[r2SCAN on r2SCAN+rVV10 geometries] bare Ru(0001), surface Ru atom (bonded to 9 Ru, and to F of the adsorbate; level with the adsorbate-free surface's top heavy atom; one of 3 alike) beside intact adsorbed TaF5, coverage 0.99 per nm²: Bader atomic charge q(Ru) in the electronic ground state = 0.15 e, Bader atomic charge q(Ru) in the core-hole final state, hole charge counted = -0.13 e, CLS_max − CLS_min for Ru 3d5/2 over like atoms (initial state) = 0.05 eV
[r2SCAN on r2SCAN+rVV10 geometries] pristine RuAl (110) facet, surface Ru atom (bonded to H, 6 Al and 4 Ru; level with the adsorbate-free surface's top heavy atom; one of 2 alike) beside reacted SiH2Cl2 (split into ClSi (on Ru), 2 × H (on Ru) and Cl (on Al and Ru)), adsorbate coverage of 1.00 per nm² (remark: other products may be lower): Bader atomic charge q(Ru) in the electronic ground state = -1.63 e, Bader atomic charge q(Ru) in the core-hole final state, hole charge counted = -1.49 e
[r²SCAN] an extra Ru atom in amorphous Ru50Zr50, relaxed from the largest voids, mean over sites (remark: a learned potential made the glass): q_Bader(Ru) at the lowest-barrier saddle point = -1.18 e, Bader atomic volume of Ru at the saddle point of the lowest-barrier jump = 20.8 Å3, local magnetic moment of Ru at the transition state of the lowest-barrier jump = 0.0 μ_B, nearest-neighbor distance of Ru at the saddle point of the lowest-barrier hop = 2.50 angstrom
[r²SCAN] added Ru atom in a-Si3N4, in the +3 charge state, mean over the most stable site of each cell (remark: a learned potential made the glass; the guest binds to a flaw of the glass in some cells): net atomic charge of Ru from Bader analysis = 1.14 e, total magnetic moment = 1 μ_B
[r2SCAN on r2SCAN+rVV10 geometries] hydroxylated (-111) surface of monoclinic HfO2 with 2.3 terminal and 2.3 bridging OH groups per nm², Ru atom (bonded to 10 C) of intact adsorbed (2,4-dimethylpentadienyl)(ethylcyclopentadienyl)ruthenium, adsorbate coverage of 0.76 per nm²: Bader atomic charge q(Ru) in the electronic ground state = 0.64 e, Bader atomic charge q(Ru) in the core-hole final state, hole charge counted = 0.37 e, core-hole-induced increase in the adsorbate's Bader electron count (overestimates CT) = 0.11
[r²SCAN] Ta2N [P-31m], Ru on Ta's site: q_Bader(Ru) = -0.26 e, Ru site moment, m(Ru) = 0.0 μ_B, V_rel = -2.3 Å3, minimum Ru-N distance = 2.07 angstrom